Q: What does PET-OMat-S (machine-learned potential) give for the magnesium strontium zinc nitride MgSrZnN2 [I4mm, tetragonal]?
A: The formation energy is -0.36 eV/atom.

In the lab, AgGaGeSe4 (tetragonal) shows a band gap of 2.27 eV.
Task: estimate the GW (G0W0@HSE06) result for AgGaGeSe4 [I-4, tetragonal].
Answer: theoretical energy gap 2.58 eV

Q: What does HSE06 hybrid DFT give for intermetallic Ni6Ga4AlIn [I4/mmm, tetragonal]?
A: The theoretical energy gap is 0.00 eV.

Q: What does DFT-LDA give for ordered Zn0.5Hg0.5Se [P3m1, trigonal]?
A: The softest optical mode frequency at q = 0 (negative if unstable) is 19.57 1/cm.

Q: What does GFN1-xTB (tight binding) give for ordered Ga0.2Al0.8P0.4As0.6 [Imm2, orthorhombic]?
A: The polycrystalline shear modulus in the Voigt-Reuss-Hill approximation is 32.35 GPa, the Hill Young's modulus E_H is 83.47 GPa, the polycrystalline Poisson's ratio ν (Hill average) is 0.290, the calculated Vickers hardness (empirical relation) is 4.885 GPa, the longitudinal acoustic velocity (polycrystalline average) is 5.562 km/s and the polycrystalline transverse sound velocity is 3.024 km/s.

Task: estimate the r2SCAN meta-GGA result for intermetallic TiTaVRh [F-43m, cubic].
Answer: average volume per atom 15.1 Å3/atom

Task: estimate the GGA-PBEsol result for CsAgZnSe2 [I-4m2] (remark: doubtful: it relaxed to a cell whose proportions differ from the given one's by over 8%).
Answer: average volume per atom 25.9 Å3/atom

Task: estimate the r2SCAN meta-GGA result for the copper cadmium chloride Cu2CdCl4 [P-42m, tetragonal].
Answer: direction-averaged hole mass m_h (harmonic mean) 1.866 m_0

Q: What does GGA-PBEsol give for the tantalum palladium germanide TaPdGe2 [P4/nmm, tetragonal]?
A: The formation energy is -0.32 eV/atom.

Q: What does PET-OMAD-S (machine-learned potential) give for rock-salt CdS [Fm-3m, cubic] (+4.5% strain along the [001] axis, no transverse cell relaxation)?
A: The strain energy E_s is 14.06 meV atom⁻¹ and the longitudinal stress in uniaxial tension (+) or compression (−) is 4.656 GPa.

Q: What does PET-MAD-S 1.6 (machine-learned potential) give for the magnesium tungsten fluoride MgWF6 [Fm-3m, cubic]?
A: The polycrystalline shear modulus in the Voigt-Reuss-Hill approximation is 34.63 GPa, the Hill Young's modulus E_H is 91.30 GPa, the C11 is 220.3 GPa, the C12 is 15.41 GPa, the C44 is 13.25 GPa and the polycrystalline Poisson's ratio ν (Hill average) is 0.318.

Task: estimate the HSE06 hybrid DFT result for the indium chromium oxide InCrO2 [R-3m, rhombohedral].
Answer: C44 49.84 GPa, largest local spin magnetic moment μ_spin 2.636 Bohr magnetons, polycrystalline Poisson's ratio ν (Hill average) 0.278, longitudinal acoustic velocity (polycrystalline average) 6.415 km/s, polycrystalline transverse sound velocity 3.559 km/s and elastic Debye temperature θ_D 507.4 K

Q: What does TM give for ordered LiCdP0.5Sb0.5 [R3m, rhombohedral]?
A: The formation energy is -0.34 eV/atom.

Task: estimate the r2SCAN+D3(BJ)-ATM result for ordered Sr0.25Ca0.75O [Pm-3m, cubic] (+3% (001) biaxial strain).
Answer: softest optical mode frequency at q = 0 (negative if unstable) 125.1 1/cm, mean electronic dielectric constant ε_∞ 3.514, direction-averaged n(0) 1.875 and birefringence (n_e − n_o) 0.009

Q: What does GGA-PBEsol give for the cesium thallium chloride Cs4TlCl5 [I4, tetragonal]?
A: The static k value is 8.9.

Q: What does GGA-PBEsol give for ordered Mg0.5Zn0.5Al2O4 [R3m, rhombohedral]?
A: The formation energy is -2.82 eV/atom.

Q: What does HSE06 hybrid DFT give for GeSb [Fm-3m, cubic]?
A: The theoretical energy gap is 0.00 eV.

Task: estimate the HSE06 hybrid DFT result for BaCdO2 [R-3m].
Answer: theoretical direct band gap 3.609 eV

Q: What does r2SCAN meta-GGA give for intermetallic SrZn3 [R-3m, rhombohedral]?
A: The ρλ figure of merit for basal-plane transport is 9.821 10⁻¹⁶ Ω m² and the product of resistivity and electron mean free path along the c direction is 29.08 10⁻¹⁶ Ω m².

Q: What does LDA (VWN) give for intermetallic W6MoRh [Cmmm, orthorhombic]?
A: The theoretical energy gap is 0.00 eV.

Task: estimate the BEEF-vdW result for VAl [Cm].
Answer: average volume per atom 14.4 Å3/atom

Q: What does r2SCAN meta-GGA give for the magnesium selenide MgSe [P42/mnm, tetragonal]?
A: The softest optical mode frequency at q = 0 (negative if unstable) is 13.79 1/cm, the directionally averaged lattice thermal conductivity κ_L at 300 K is 10.31 W/mK, the basal-plane (⊥ c) lattice thermal conductivity at T = 300 K is 9.264 W/mK, the κ_L along the c axis at 300 K is 12.41 W/mK and the lattice thermal conductivity (κ_xx + κ_yy + κ_zz)/3 at 300 K with one isotope per element is 10.82 W/mK.

Q: What does PBEsol on HSE06 bands + spin-orbit coupling give for CsRbLi2Te2 [P4mm]?
A: The direction-averaged μ_e at 300 K is 95.70 cm² V⁻¹ s⁻¹, the in-plane (basal) electron mobility at 300 K is 96.90 cm² V⁻¹ s⁻¹ and the μ_e,∥c (300 K) is 93.31 cm² V⁻¹ s⁻¹.

Task: estimate the SOGGA result for Au2AgSn2 [P-3m1].
Answer: formation energy -0.13 eV/atom

Task: estimate the HSE06 hybrid DFT result for CaPb2SnTe4 [P2/m] (+1.2% uniaxial strain along [001]).
Answer: theoretical energy gap 0.86 eV

Task: estimate the rSCAN result for intermetallic CsMg4Bi3 [P4/mmm, tetragonal].
Answer: average volume per atom 34.2 Å3/atom

Task: estimate the r2SCAN meta-GGA result for intermetallic PdAuIn2 [Immm, orthorhombic].
Answer: average volume per atom 18.7 Å3/atom

Task: estimate the optB88-vdW result for Ni7Ge [Fm-3m] (+2.4% biaxial strain in the (001) plane).
Answer: net magnetization 0.31 μB per atom

Q: What does HSE06 hybrid DFT give for Lu3ScN2O3 [Cm, monoclinic] (remark: doubtful: it includes the strain energy of another functional's geometry)?
A: The energy relative to the composition-weighted average of Lu4N2O3 and Sc4N2O3 in their C2/m forms is 5.710 meV atom⁻¹.

Q: What does vdW-DF3-opt1 give for Zn3S2Te [R3m, rhombohedral]?
A: The average volume per atom is 22.1 Å3/atom.

Q: What does PET-OMat-S (machine-learned potential) give for intermetallic TaCu5Al4 [P4/mmm, tetragonal]?
A: The K_0 is 134 GPa.

Task: estimate the GGA-PBEsol result for Ti3Rh [Fm-3m] (remark: not the ground state).
Answer: softest optical mode frequency at q = 0 (negative if unstable) 189.7 1/cm